Calculated properties

## Ba2CdHgO4 (space group P4/mmm, no. 123)
GGA-PBEsol results
DOS near EF (about ±0.2 eV): 0.154 states/eV per atom

## Cs2F9KMn2 (space group P6_3/mmc, no. 194)
r²SCAN results
largest atomic spin magnetic moment: 3.770 Bohr magnetons

## AlAs3In2 (space group Pm, no. 6), uniaxial strain ∥ [100]: -2.4%
GGA-PBEsol results
remark: doubtful: the gap is so narrow that the bands may be inverted
directional harmonic mean hole mass ⟨1/mh*⟩⁻¹: 0.072 m₀

## GaAlAs2 (space group P3m1), on the lattice of GaAlP2
DFT-LDA results
calculated bandgap: 1.07 eV

## BH2O3RbZn2 (space group R32, no. 155)
AM05 results
remark: doubtful
directional harmonic mean hole mass ⟨1/mh*⟩⁻¹: 3.594 m₀

## rutile niobium(IV) oxide
optB88-vdW+U results
DOS near EF (about ±0.2 eV): 0.520 states/eV per atom

## Mn2Si2Sm (space group I4/mmm, no. 139), under biaxial strain of -3% in the (001) plane, other dimensions fixed
GGA-PBEsol results
DOS near EF (about ±0.2 eV): 1.926 states/eV per atom
DOS spin polarization near EF: 75.14 %
largest atomic spin magnetic moment: 5.316 Bohr magnetons
strain-induced change in total energy: 22.91 meV atom⁻¹
average in-plane stress (tensile positive): -8.814 GPa

## indium(II) sulfide, 2D form
GGA-PBE results
E_vac − E_VBM: 6.36 eV

## SSb6Se4Te4, 2D form
LAK results
remark: doubtful: it includes the strain energy of another functional's geometry
enthalpy of formation: -0.10 eV atom⁻¹

## GaInPSb (space group R3m, no. 160)
GGA-PBEsol results
bulk modulus B: 58 GPa

## lead ferrotantalate (space group Pmm2, no. 25)
GGA-PBE results
remark: not the ground state
a-axis lattice constant: 3.981 angstrom
length of lattice vector b: 8.270 angstrom
c: 4.066 angstrom
theoretical density: 9.269 g/cc
mean nearest-neighbour distance: 2.055 angstrom
distance from lead to the closest atom in its first coordination shell: 2.480 angstrom

## AuGa (space group P3m1, no. 156)
DFT-LDA results
remark: doubtful: it includes the strain energy of another functional's geometry
enthalpy of formation: -0.05 eV atom⁻¹

## MnFe2Ni3 (space group P4/mmm), +1.6% biaxial strain in the (001) plane, other dimensions held
DFT-LDA results
net magnetic moment μ: 0.96 μ_B/atom

## AgCu3O2 (space group Cmce, no. 64), uniaxial strain ∥ [100]: +1%
GGA-PBEsol results
volume per atom: 13.9 Å³/atom

## ordered Mg0.5Zn0.5Se (space group P3m1, no. 156), under biaxial strain of +2.4% in the (0001) plane, other dimensions fixed
GGA-PBE results
remark: without LO-TO splitting
ω_max(Γ): 262 cm-1

## Ta3VO10 (space group Pm)
HSEsol results
calculated bandgap: 2.25 eV